First-principles data

reaction Ru(C6H6)(tmm)* → Ru(C6H6)* + tmm* on Ru(0001) precovered with 7.5 CO per nm², 1.59 nm² cell, tmm: trimethylenemethane
functional: harmonic transition-state theory on optB88-vdW//rev-vdW-DF2
remark: the same calculation in rev-vdW-DF2 missed its lab check on clean surfaces' barriers; the path may rise further; only an estimate, as no saddle converged; may be too fast, as any rise to the separated fragments isn't counted
decadic logarithm of the forward rate coefficient in s⁻¹ at 200 °C: -31.1
decadic logarithm of the forward rate coefficient in s⁻¹ at 300 °C: -23.6
decadic logarithm of the forward rate coefficient in s⁻¹ at 400 °C: -18.3
log10 γ (reaction probability per gas-phase collision with the surface, no blocking by the layer, 300 °C): -26.7

bond cleavage in HCOOH* to yield HCOO* and H* on Mo(321) with an acetylacetonate adlayer of 1.8 ligands nm⁻², 1.67 nm² cell, acac: acetylacetonate
functional: harmonic transition-state theory on RPBE//rev-vdW-DF2
remark: the layer has a lower arrangement that the search missed
decadic logarithm of the forward rate coefficient in s⁻¹ at 200 °C: 5.9
decadic logarithm of the forward rate coefficient in s⁻¹ at 300 °C: 7.1
decadic logarithm of the forward rate coefficient in s⁻¹ at 400 °C: 7.9
log₁₀(k_−1/s⁻¹), reverse step, per site with θ = 1 for each reacting adsorbate, T = 300 °C: -0.2

reaction IrCp(CO)2* → Ir(CO)2* + (Cp)* on Ir(111) precovered with 1.9 (Cp) per nm², in-plane cell area 1.61 nm²
functional: harmonic transition-state theory on r2SCAN+rVV10//rev-vdW-DF2
remark: the same calculation in rev-vdW-DF2 missed its lab check on clean surfaces' barriers; an adsorbate's ring lies on the surface, and has nearly left its metal; the layer has a lower arrangement that the search missed; may be too fast, as any rise to the separated fragments isn't counted
decadic logarithm of the forward rate coefficient in s⁻¹ at 200 °C: 7.0
decadic logarithm of the forward rate coefficient in s⁻¹ at 300 °C: 8.2
decadic logarithm of the forward rate coefficient in s⁻¹ at 400 °C: 9.1

RhCl(CO)2* + B* -> Rh(CO)2* + BCl* on Rh (100)
functional: harmonic transition-state theory on RPBE//rev-vdW-DF2
base-10 logarithm of the per-site forward rate constant in s⁻¹ at 200 °C and unit coverages: 5.2
base-10 logarithm of the per-site forward rate constant in s⁻¹ at 300 °C and unit coverages: 6.5
base-10 logarithm of the per-site forward rate constant in s⁻¹ at 400 °C and unit coverages: 7.4
log₁₀(k_−1/s⁻¹), reverse step, per site with θ = 1 for each reacting adsorbate, T = 300 °C: 5.8